Computed values

Hf-Ti-In-Ga compound HfTiInGa in P4mm, #99 by HSE06 → formation enthalpy -0.35 eV/atom
bismuth selenoiodide in P6$_{3}$mc, #186 by GLLB-SC → m$_{h}$* (harmonic average over directions) 1.265 m₀
SnSeS in P3m1, #156, 3 + 3 superlattice by r²SCAN+D3(BJ) → mean atomic volume 24.6 Å^3/atom
Ba$_{2}$Ag$_{2}$BiSb (barium silver bismuth antimonide) in P$\bar{6}$m2, #187, 1 + 1 superlattice by PET-MAD-S 1.6 (machine-learned potential) → elastic-constant Debye temperature T$_{D}$ 202.0 K
Li$_{2}$Se$_{2}$AsPS$_{2}$ in Pm, #6, 3 + 3 superlattice by PBEsol → density 3.715 g/cm³, nearest-neighbor distance averaged over all atoms 2.342 Å, cell parameter a 3.781 Å, lattice parameter b 3.663 Å, c 33.14 Å, lattice angle β of the conventional cell 93.18 °
MnCoGe (manganese cobalt germanide) in Pnma, #62 by r²SCAN → formation enthalpy -0.26 eV/atom
Mg$_{2}$YLuAu$_{4}$Zn$_{4}$ in P2/c, #13, 2 + 2 superlattice by PBEsol → average DOS within approximately ±0.4 eV of the Fermi level 0.436 states/eV per atom
manganese monoboride in I4$_{1}$/amd, #141 by PBEsol → average DOS within approximately ±0.4 eV of the Fermi level 0.748 states/eV per atom, spin polarisation of the electronic states near the Fermi level 26.47 %, largest on-site spin moment 1.485 Bohr magnetons
AgCuGa$_{2}$Se$_{2}$Te$_{2}$ in C2, #5 by HSE06 → cell parameter a 8.485 Å, lattice parameter b 11.62 Å, c 5.969 Å, density 5.704 g/cm³, nearest-neighbor distance averaged over all atoms 2.520 Å, lattice angle β of the conventional cell 134.3 °
cubic lanthanum aluminate in Pm$\bar{3}$m, #221 by HSE06 → formation enthalpy -3.50 eV/atom [expt.: LaAlO3 (perovskite, R-3c): formation enthalpy -1801.6 kJ/mol (298 K)]
HfNbSi$_{2}$C$_{4}$ in Pm, #6, 1 + 1 superlattice by WC (remark: doubtful: it includes the strain energy of another functional's geometry) → formation enthalpy -0.05 eV/atom
HfZrTi$_{2}$Ge$_{2}$ (hafnium zirconium titanium germanide) in P2$_{1}$/m, #11, 2 + 2 superlattice by PET-OMAD-S (machine-learned potential) → Hill shear modulus 47.10 GPa, Hill Young's modulus E$_{H}$ 125.0 GPa, polycrystalline Poisson's ratio ν (Hill average) 0.327, polycrystalline longitudinal sound velocity 4.754 km/s, shear sound speed (polycrystalline) 2.412 km/s, elastic-constant Debye temperature T$_{D}$ 310.3 K